Calculated properties

tetragonal RhCo8S8 (No. 139), Sn dopant on a Co site (SnCo), 1 out of 16
functional: HSE06
remark: doubtful: the cell isn't fully relaxed
substitutional energy: 2.03 eV

Ga2Al3O8 (C2/m), S substituting for O (site 1 of 3), 1 in 16
functional: PBEsol
substitutional energy: 4.40 eV

Sr2ZnO3 (Immm), N substituting for O (next to 1 Zn), 1 in 15
functional: r2SCAN+D4
substitutional energy: 5.02 eV

orthorhombic copper thiophosphate (No. 31), Fe dopant on a P site (FeP), 1 out of 4
functional: r²SCAN
substitutional energy: 0.02 eV

rhombohedral ordered In0.2Al0.8P0.6Sb0.4 (No. 160), Sn dopant on an In site (SnIn), 1 out of 4
functional: optB88-vdW
remark: doubtful: it includes the strain energy of another functional's geometry
substitutional energy: 1.10 eV

Sc3Hf2Sb3 (P63/mcm), Ge substituting for Sb, 1 in 12
functional: PET-OMat-S (machine-learned potential)
substitutional energy: -0.01 eV

ZrS (P4/nmm), Mg substituting for Zr, 1 in 16
functional: MACE-MPA-0 (machine-learned potential)
substitutional energy: 0.73 eV

Ni3Cu3Al2 (R3m), Pt substituting for Cu (next to 4 Al, 1 Cu and 3 Ni), 1 in 12
functional: r²SCAN
substitutional energy: -0.91 eV

trigonal LaAgCdP2 (No. 156), Co dopant on an Ag site (CoAg), 1 out of 9
functional: SCAN+rVV10
remark: doubtful: it includes the strain energy of another functional's geometry
substitutional energy: 0.07 eV

monoclinic Mg2Ga2Al3 (No. 12), Si dopant on a Ga site (SiGa), 1 out of 8
functional: PBEsol
substitutional energy: 0.19 eV

monoclinic IrRh5Al6 (No. 12), Ga dopant on an Al site (GaAl) (next to 2 Ir and 6 Rh), 1 out of 18
functional: PET-OMAD-S (machine-learned potential)
substitutional energy: 0.82 eV

orthorhombic CsC (No. 62), P dopant on a C site (PC) (6-fold site), 1 out of 16
functional: AM05
remark: doubtful: it includes the strain energy of another functional's geometry
substitutional energy: 0.07 eV

hexagonal CaPd4Al6 (No. 187), Pt dopant on a Pd site (PtPd) (9-fold site), 1 out of 12
functional: BLYP
remark: doubtful: it includes the strain energy of another functional's geometry
substitutional energy: -0.87 eV

BaO (P42/mnm), Sr substituting for Ba, 1 in 16
functional: PET-OMat-S (machine-learned potential)
substitutional energy: -0.28 eV

HgTe (F-43m), Mn substituting for Hg, 1 in 16
functional: MACE-MPA-0 (machine-learned potential)
substitutional energy: -0.02 eV

triclinic ordered In0.625Ga0.375Te0.25Se0.75 (No. 1), Pb dopant on an In site (PbIn) (site 1 of 5), 1 out of 10
functional: rVV10
substitutional energy: 1.05 eV

HfTiS2Se2 (P2/m), Al substituting for Ti, 1 in 4
functional: MACE-MPA-0 (machine-learned potential)
remark: doubtful: it includes the strain energy of another functional's geometry
substitutional energy: 1.82 eV

In3Ga2Sb5 (F222), Sn substituting for Sb (site 3 of 3), 1 in 15
functional: HSE06
substitutional energy: 1.11 eV

orthorhombic In2SnO5 (No. 63), Pb dopant on an In site (PbIn), 1 out of 8
functional: PET-MAD-S 1.6 (machine-learned potential)
substitutional energy: 2.19 eV

Mn4Ir7Ge6 (Im-3m), Mg substituting for Mn, 1 in 8
functional: r²SCAN
remark: not the ground state
substitutional energy: -0.49 eV

Ba8Pd3Cu (R-3m), In substituting for Pd, 1 in 6
functional: r2SCAN+rVV10
substitutional energy: 1.10 eV

Be2Hf (P6/mmm), Nb substituting for Hf, 1 in 12
functional: r²SCAN
substitutional energy: -0.02 eV

KN2O2SF5 (P21/m), Cl substituting for S, 1 in 4
functional: r2SCAN+rVV10
remark: doubtful: it includes the strain energy of another functional's geometry
substitutional energy: 8.10 eV

tetragonal LaMnSiN (No. 129), Zn dopant on a Mn site (ZnMn), 1 out of 8
functional: PET-OMat-S (machine-learned potential)
substitutional energy: 0.57 eV